Computed values

When a Mg₃RhCu₂In₃(101̄0) slab in P6̄2m (6.6 Å film) is calculated with MACE-MPA-0 (machine-learned potential), the surface energy σ is 0.72 J/m2. We ran DFT-r2SCAN on a CdHg₂Zn₂Te₅(100) slab in I4̄m2 (8.9 Å film) and found that its surface energy σ is 0.22 J/m2. We ran r2SCAN+rVV10 on a SrCaAg₂As₂(112̄0) slab in P3̄m1 (4.5 Å film) and found that its surface energy σ is 0.95 J/m2. We ran PET-OMat-S (machine-learned potential) on a EuCd₂Sb₂(0001) slab in P3̄m1 (22.3 Å film) and found that its surface energy σ is 0.31 J/m2. We ran PET-MAD-S 1.6 (machine-learned potential) on the (110) surface of Au5Ag4Al in P4/mmm (8.3 Å film) and found that its surface energy σ is 1.01 J/m2. When an Ir₂Rh(001) slab in Immm (12.1 Å film) is calculated with r2SCAN+SOC (remark: doubtful: it includes the strain energy of another functional's geometry), the surface energy σ is 3.30 J/m2. When an Al₄Si(110) slab in I4/m (13.2 Å film) is calculated with DFT-r2SCAN, the surface energy σ is 1.07 J/m2. When the (11-20) surface of TiTa6Nb2 in P-3m1 (4.6 Å film) is calculated with DFT-r2SCAN, the surface energy σ is 2.44 J/m2. When the (010) surface of HfTiSi2O8 in Immm (9.4 Å film) is calculated with DFT-PBEsol, the surface energy σ is 1.05 J/m2. When an Y₂RhSn(100) slab in P2₁/m (17.4 Å film) is calculated with r2SCAN+D3(BJ), the surface energy σ is 1.30 J/m2. We ran HSEsol on a Ca₂CdAsSb(100) slab in Cmc2₁ (6.6 Å film) (remark: doubtful: it includes the strain energy of another functional's geometry) and found that its surface energy σ is 0.86 J/m2. When a TaW(110) slab in Fd3̄m (6.8 Å film) is calculated with r2SCAN+SOC, the surface energy σ is 3.10 J/m2. We ran DFT (LDA) on the (100) surface of Ga5N2P2As in Imm2 (5.5 Å film) (remark: doubtful: it includes the strain energy of another functional's geometry) and found that its surface energy σ is 1.12 J/m2. We ran MEAM (force field) on a CaMg₃(101̄1) slab in P6₃/mmc (7.9 Å film) and found that its surface energy σ is 0.60 J/m2. When the (100) surface of orthorhombic LuFeO3 in Pnma (11.0 Å film) is calculated with DFT-HSE06, the surface energy σ is 1.24 J/m2. We ran DFT-HSE06 on the (001) surface of SrAuP in P213 (13.1 Å film) and found that its surface energy σ is 0.76 J/m2.